Simulation summary

Task: estimate the DD-PBE0 on HSE06 geometries result for the (Ga_As–Ga_As) defect complex in cubic GaAs (charge 0, spin 1, about Cs symmetry) (remark: the ground state is unsure).
Answer: combined contribution of all arsenic atoms to the net spin magnetisation 0.81 electrons and combined contribution of all gallium atoms to the net spin magnetisation 1.19 electrons

Q: What does RPBE on r2SCAN geometries give for vacancy-assisted In migration in ScAl (Pm-3m) (starting from In on Sc's site and a vacancy of Sc, whose lowest pair has In moved to Al's site, rich limits set by the pure elements or spontaneous vacancies, ignoring other compounds) (remark: the same calculation in r2SCAN missed its lab check; the whole cell distorts, so it may depend on the cell's size; an upper bound; diffusion in real samples may be far faster)?
A: The activation energy of diffusion with equilibrium vacancies, Sc-rich is 2.18 eV and the activation energy of diffusion with equilibrium vacancies, Al-rich is 1.31 eV.

Q: What does HSE06 give for an O vacancy holding one H (charge 0; as H on metal; the missing O was bonded to 1 In, 1 Ga and 1 Zn; nearest metals Ga at 1.9 Å, In at 2.0 Å, Zn at 2.3 Å, In at 2.8 Å and Ga at 3.0 Å) in a-In–Ga–Zn–O with cation ratio In:Ga:Zn = 3:2:1 (remark: not checked against measurements; a learned potential made the glass; it may ionize in a larger cell)?
A: The excess energy over the mean of the next higher and next lower charge states (positive means never the ground state) is 1.03 eV.

Task: estimate the CCSD(T)//ωB97X-D3(BJ) result for the protonolysis reaction TiFI3(g) + HI(g) → TiI4(g) + HF(g) (remark: the same calculation in ωB97M-V missed its lab check on activation energies; its basis overbinds saddles with such heavy atoms, so the barrier is probably too low).
Answer: enthalpic barrier at 298 K from infinitely separated reactants along the singlet reaction path 60.8 kJ/mol

Task: estimate the r2SCAN+rVV10 result for a Cu atom (in C5H7CuO2; bonded to 2 O, and to 3 Rh of the surface) of the adsorbed product of the step Cu(acac)2 → Cu(acac)* + acac* on clean Rh(111) (coverage 1.01 per nm²) (remark: the product may have lower forms).
Answer: shortest Cu-O bond distance 2.01 angstrom, maximum Cu–O bond length 2.02 angstrom, minimum adsorbate–substrate bond length d(Cu–Rh) 2.47 angstrom, longest Cu–Rh bond length to the surface 2.61 angstrom and vertical distance above the highest heavy atom of the adsorbate-free surface 2.0 angstrom

Q: What does ωB97M-V with measured sublimation enthalpies and rev-vdW-DF2's formation energy of the solid give for the reaction 1/2 [RuCl2(CO)3]2(g) + 3 [Al(CH3)2Cl]2(g) → RuAl2(s) + 4 Al(CH3)Cl2(g) + 3 CO(g) + 8 CH3(g) (remark: this method missed its lab check)?
A: The ΔH_rxn(298 K) is 16.15 eV.

Q: What does HSE06 give for substitutional Sn at the Si site near the interface between SiO2 and the polar faces of 4H-SiC (1.2 Å into the amorphous SiO2 from interface 2, the C face, (000-1), of 4H-SiC against SiO2, at a site bonded to 1 C + 3 O) (remark: one site in one model; includes a wider rearrangement of the stack; its depth differs with its charge; this method missed its lab check)?
A: The U_eff = E(q+1) + E(q−1) − 2E(q) at q = -1 is 0.33 eV.

Task: estimate the r2SCAN+rVV10 result for Hf(NMe2)4 adsorbed on fluorinated MgO(111), with 13.1 bridging F per nm² (coverage 1.09 per nm², intact) (remark: a dense layer's value rather than a lone molecule's).
Answer: surface preparation energy (distortion to the adsorption geometry) 0.01 eV, deformation energy of the adsorbate 0.21 eV, interaction energy of adsorbate and substrate frozen in their adsorbed geometries -0.74 eV and change in nonlocal dispersion energy on adsorption -0.63 eV

Q: What does r2SCAN+rVV10 give for a polar tetragonal (P4mm) BaTiO3(001) slab between the (001) faces of two short-circuited platinum electrodes (17 cation planes thick, ending in TiO2, fcc Pt strained to fit the film, abrupt single-domain model, with Hf in place of all the outermost cations at its top interface, polarized toward the top interface, at the interface that the polarization points away from) (remark: not checked against measurements)?
A: The d_int (last cation plane of the film to first plane of the electrode) is 2.17 angstrom, the intralayer buckling of the electrode's 1st layer is 0.00 angstrom, the Q_Bader/A of the electrode's nearer half is 0.53 e/nm², the Bader atomic charge averaged over the film's outermost O atoms is -1.14 e and the max. height of film O above the film's terminating cation layer is 0.06 angstrom.

Q: What does HSE06 give for Te_O in m-ZrO2 (charge -1, spin 1/2, on the O site with 3 Zr at a mean 2.09 Å, about C1 symmetry, nucleus: Zr with 6 O at 2.11 to 2.26 Å and 1 Te at 2.60 Å, with the most spin) (remark: hardly checked against measurements for such a metal; much of the isotropic part may be the PAW potential's error; the isotropic part is numerically unsure by about 3 MHz; the orbital term is left out, and may be large; the isotropic part lacks core polarization)?
A: The zirconium-91 principal hyperfine coupling (smallest in magnitude) is 40.1 MHz, the zirconium-91 principal hyperfine coupling (intermediate in magnitude) is 54.0 MHz and the ⁹¹Zr hyperfine interaction tensor eigenvalue of greatest magnitude is 81.2 MHz.

Q: What does r2SCAN ΔSCF on r2SCAN+rVV10 geometries give for an N atom (bonded to 2 C and Ta; one of 2 alike) of intact adsorbed Ta(NMe2)5 on amorphous InGaZnO4 surface with OH at an areal density of 6.9 nm⁻² (coverage 0.86 per nm²) (remark: not checked against measurements; one small patch, and a learned potential made the glass; the surface is metastable, as it has a lower form; at best metastable, as a reacted form is lower)?
A: The core-level N 1s binding-energy shift relative to N bonded to 2 C and Ta in gaseous Ta(NMe2)5, a mean over 5 such atoms is -0.79 eV, the initial-state term of the N 1s BE shift, ref. N bonded to 2 C and Ta in gaseous Ta(NMe2)5 (average of 5 such atoms) is 0.20 eV and the ΔEFS, final-state part of the N 1s CLS referenced to N bound to 2 C and Ta in gaseous Ta(N(CH3)2)5, mean of 5 such atoms is -0.99 eV.

Q: What does LAK ΔSCF on r2SCAN geometries give for an In atom (with a share of the trapped electrons; neighbours O at 2.21, 2.26, 2.50 and 2.52 Å; nearest metal In at 2.91 Å; 2.82 Å from the defect) at interstitial H (charge -1; as a hydroxyl; nearest metals Ga at 2.3 Å, Ga at 2.3 Å, Ga at 2.7 Å, In at 2.8 Å and In at 2.9 Å) in a-In–Ga–Zn–O with cation ratio In:Ga:Zn = 2:3:1 (remark: not checked against measurements; a learned potential made the glass; metals trap two of the electrons, and in HSE06 such forms are almost never as stable as charge +1; without the cell's charged background, about 0.2 eV higher per unit of positive charge)?
A: The EB(In 3d) − ⟨EB(In 3d, defect-free film)⟩ is -0.20 eV.